Simulation summary

compound; space group; case; measured; functional; remark; result
MoAg; P2₁/m; -; -; EAM (force field); doubtful; lowest ω_opt(Γ) (< 0 if imaginary) 74.39 cm^-1
SrCo₃Ga₂; P6/mmm; -; -; r²SCAN; doubtful; lowest ω_opt(Γ) (< 0 if imaginary) 90.23 cm^-1
boron monosulfide; P-3m1; -; -; DFT-LDA; -; lowest ω_opt(Γ) (< 0 if imaginary) 205.0 cm^-1
CaRh3GaGe; P-6m2; -; -; GGA-PBEsol; -; lowest ω_opt(Γ) (< 0 if imaginary) 62.30 cm^-1
In4PSb3; R3m; -; -; r²SCAN; -; lowest ω_opt(Γ) (< 0 if imaginary) 29.99 cm^-1
CsAgI2; P4/nmm; on the lattice of CsAgBr2; -; GGA-PBEsol; -; "lowest ω_opt(Γ) (< 0 if imaginary) 23.09 cm^-1; ε_∞ (isotropic average) 4.912; direction-averaged n(0) 2.216; birefringence n_∥ − n_⊥ relative to the optic axis -0.035"
SrAg₂SiS₄; I222; -; -; PET-MAD-S 1.6+D3(BJ) (machine-learned potential); -; lowest ω_opt(Γ) (< 0 if imaginary) 51.37 cm^-1
titanium(I) fluoride; R-3m; pressure: 3 GPa; -; HSE06+D3(BJ); -; lowest ω_opt(Γ) (< 0 if imaginary) 177.0 cm^-1
Zr₂Pt₂GaBi; I-42d; -; -; GGA-PBEsol; -; lowest ω_opt(Γ) (< 0 if imaginary) 81.91 cm^-1
ZrNbV₄; F-43m; -; -; HSE; -; lowest ω_opt(Γ) (< 0 if imaginary) 161.6 cm^-1
Ca₃Bi₂Se₆; R-3m; -; -; r2SCAN+rVV10; -; lowest ω_opt(Γ) (< 0 if imaginary) 24.21 cm^-1
tetragonal barium dioxide; I4/mmm; +3.6% [001]/[110] shear strain; unstrained BaO2 (I4/mmm): refractive index 1.775 (at 589 nm, middle principal value); GGA-PBEsol; -; "lowest ω_opt(Γ) (< 0 if imaginary) 161.1 cm^-1; ε_∞ (isotropic average) 3.683; direction-averaged n(0) 1.919"
BeZn3Se4; Pm; +2.4% biaxial strain in the (010) plane; -; GGA-PBEsol; -; "lowest ω_opt(Γ) (< 0 if imaginary) 56.60 cm^-1; ε_∞ (isotropic average) 6.997; direction-averaged n(0) 2.645"
Cu2CdSiSeTe3; Cm; -2% uniaxial strain along [100]; -; r²SCAN; -; lowest ω_opt(Γ) (< 0 if imaginary) 44.78 cm^-1
Au₂AgZn; P4/mmm; pressure: 12 GPa; -; HISS; -; lowest ω_opt(Γ) (< 0 if imaginary) 80.14 cm^-1
Sc2Ga3N5; Imm2; -; -; r²SCAN; -; "lowest ω_opt(Γ) (< 0 if imaginary) 119.2 cm^-1; ε_∞ (isotropic average) 5.918; direction-averaged n(0) 2.433"